Simulation summary

With r²SCAN molecular dynamics, we obtain for the recoil ejection of NH2 from the surface of amorphous Si2N2O with 1.7 NH2, 3.4 OH and 3.4 NH per nm² (outward momentum normal to the surface imparted to the entire NH₂ moiety, attached via 1 N–Si bond with its N lying 0.66 Å beneath the topmost atom, 1.18 nm² simulation cell, 0 K) (remark: not checked against measurements; a learned potential made the glass; the threshold for a recoil of one of its atoms alone could be quite different) a threshold recoil energy of 5.55 eV and a ratio of the threshold recoil energy to the frozen-atom removal energy of 1.12.
With r²SCAN molecular dynamics, we obtain for the recoil ejection of F from the surface of surface obtained by adding 16.8 F atoms per nm² to the bare (100) face of TiN (outermost F atom with 1 F-Ti bond to the surface, recoil along the outward surface normal, 0.71 nm² cell, 0 K) (remark: not checked against measurements; the fragment may still share charge with the slab where its flight was stopped) a threshold recoil energy of 5.81 eV and a ratio of the threshold recoil energy to the frozen-atom removal energy of 1.04.
With r²SCAN molecular dynamics, we obtain for the recoil ejection of F from the surface of amorphous HfO2 with 6.7 OH per nm², then modified (OH replaced by F: 0.8 per nm²) (outermost F atom with 1 F-Hf bond to the surface, recoil along the outward surface normal, 1.19 nm² cell, 0 K) (remark: not checked against measurements; the fragment may still share charge with the slab where its flight was stopped; a learned potential made the glass) a threshold recoil energy of 8.17 eV and a ratio of the threshold recoil energy to the frozen-atom removal energy of 1.10.
Calculations on the recoil ejection of O from the surface of bare wurtzite ZnO(10-10) (kick along the outward normal to the O atom, which has 3 O-Zn bonds to the surface and is outermost, 1.34 nm² cell at 0 K) with r²SCAN molecular dynamics (remark: not checked against measurements) yield a threshold recoil energy of 6.89 eV and a ratio of the threshold recoil energy to the frozen-atom removal energy of 1.10.
With r²SCAN molecular dynamics, we obtain for the recoil ejection of Cl from the surface of Cl-passivated 2×1 Si(100) surface with each dimer atom capped by a single Cl (kick 25° from the outward normal at a random open azimuth to the Cl atom, which has 1 Cl-Si bond to the surface and is outermost, 1.18 nm² cell at 0 K) (remark: this method missed its lab check on differences between elements' cohesive energies) a threshold recoil energy of 4.96 eV and a ratio of the threshold recoil energy to the frozen-atom removal energy of 1.22.
With r²SCAN molecular dynamics, we obtain for the recoil ejection of Ge from the surface of clean Si₀.₅Ge₀.₅(100) p(2x2) slab with tilted dimers (kick along the outward normal to the Ge atom, which has 2 Ge-Ge and 1 Ge-Si bonds to the surface and is outermost, 1.22 nm² cell at 0 K) (remark: not checked against measurements) a threshold recoil energy of 7.32 eV and a ratio of the threshold recoil energy to the frozen-atom removal energy of 1.34.
With r²SCAN molecular dynamics, we obtain for the recoil ejection of OH from the surface of α-quartz SiO2(10-10) with 7.6 vicinal silanols per nm² (outward momentum normal to the surface imparted to the entire OH moiety, attached via 1 O–Si bond with its O lying 0.01 Å beneath the topmost atom, 1.31 nm² simulation cell, 0 K) (remark: not checked against measurements; the threshold for a recoil of one of its atoms alone could be quite different) a threshold recoil energy of 7.48 eV and a ratio of the threshold recoil energy to the frozen-atom removal energy of 1.17.
With r²SCAN molecular dynamics, we obtain for the recoil ejection of Cu from the surface of clean Cu(110) (kick along the outward normal to the Cu atom, which has 7 Cu-Cu bonds to the surface and is outermost, 0.72 nm² cell at 0 K) (remark: this method missed its lab check on differences between elements' cohesive energies) a threshold recoil energy of 4.56 eV and a ratio of the threshold recoil energy to the frozen-atom removal energy of 1.08.
With r²SCAN molecular dynamics, we obtain for the recoil ejection of CH from the surface of diamond(111), with one H on each top C atom (outward momentum normal to the surface imparted to the entire CH moiety, attached via 3 C–C bonds with its C lying 1.10 Å beneath the topmost atom, 0.88 nm² simulation cell, 0 K) (remark: this method missed its lab check on differences between elements' cohesive energies; the threshold for a recoil of one of its atoms alone could be quite different) a threshold recoil energy of 15.3 eV and a ratio of the threshold recoil energy to the frozen-atom removal energy of 1.30.
Calculations on the recoil ejection of MgF from the surface of fluorinated MgO(111), with 13.1 bridging F per nm² (kick along the outward normal to the group MgF as a whole with ligands that it shared with its neighbours, which has 3 Mg-O, 2 Mg-F and 2 F-Mg bonds to the surface and whose Mg lies 0.96 Å below the highest atom, 0.91 nm² cell at 0 K) with r²SCAN molecular dynamics (remark: not checked against measurements; it probably has to squeeze past another atom; the threshold for a recoil of one of its atoms alone could be quite different) yield a threshold recoil energy of 13.8 eV and a ratio of the threshold recoil energy to the frozen-atom removal energy of 1.26.
With r²SCAN molecular dynamics, we obtain for the recoil ejection of H from the surface of (10-10)-oriented beta-Si₃N₄ with 4.5 NH₂ plus 4.5 NH per nm² of surface (outermost H atom with 1 H-N bond to the surface, recoil along the outward surface normal, 1.32 nm² cell, 0 K) (remark: not checked against measurements) a threshold recoil energy of 5.38 eV and a ratio of the threshold recoil energy to the frozen-atom removal energy of 1.12.
Calculations on the recoil ejection of Cl from the surface of initially bare Ru(0001), then modified (added Cl: 1.3 per nm²) (kick along the outward normal to the Cl atom, which has 3 Cl-Ru bonds to the surface and is outermost, 0.76 nm² cell at 0 K) with r²SCAN molecular dynamics (remark: this method missed its lab check on differences between elements' cohesive energies) yield a threshold recoil energy of 3.94 eV and a ratio of the threshold recoil energy to the frozen-atom removal energy of 1.01.
Calculations on the recoil ejection of N from the surface of bare GaN(10-10) (kick 25° from the outward normal at a random open azimuth to the N atom, which has 3 N-Ga bonds to the surface and is outermost, 0.99 nm² cell at 0 K) with r²SCAN molecular dynamics (remark: not checked against measurements) yield a threshold recoil energy of 8.41 eV and a ratio of the threshold recoil energy to the frozen-atom removal energy of 1.22.
Calculations on the recoil ejection of Ge from the surface of bare Ge(100), with buckled dimers (p(2×2)) (kick along the outward normal to the Ge atom, which has 4 Ge-Ge bonds to the surface and lies 1.62 Å below the highest atom, 1.28 nm² cell at 0 K) with r²SCAN molecular dynamics (remark: this method missed its lab check on differences between elements' cohesive energies; it probably has to squeeze past another atom) yield a threshold recoil energy of 8.82 eV and a ratio of the threshold recoil energy to the frozen-atom removal energy of 1.33.
Calculations on the recoil ejection of S from the surface of bare zinc-blende ZnS(110) (1.22 nm² slab at 0 K, S launched along the outward normal from 0.01 Å below the top atom, 3 bonds to substrate Zn) with r²SCAN molecular dynamics (remark: not checked against measurements) yield a threshold recoil energy of 7.62 eV and a ratio of the threshold recoil energy to the frozen-atom removal energy of 1.13.
Calculations on the recoil ejection of Al from the surface of clean RuAl(110) (kick along the outward normal to the Al atom, which has 6 Al-Ru and 4 Al-Al bonds to the surface and lies 0.01 Å below the highest atom, 1.00 nm² cell at 0 K) with r²SCAN molecular dynamics (remark: not checked against measurements; r2SCAN probably overstates the slab's magnetism) yield a threshold recoil energy of 7.42 eV and a ratio of the threshold recoil energy to the frozen-atom removal energy of 1.04.
With r²SCAN molecular dynamics, we obtain for the recoil ejection of O from the surface of bare anatase TiO2(101) (1.16 nm² slab at 0 K, O launched along the outward normal from 0.64 Å below the top atom, 3 bonds to substrate Ti) (remark: not checked against measurements) a threshold recoil energy of 9.83 eV and a ratio of the threshold recoil energy to the frozen-atom removal energy of 1.11.